- La3In2Ge [P-3m1]: GGA-PBEsol bulk modulus 57 GPa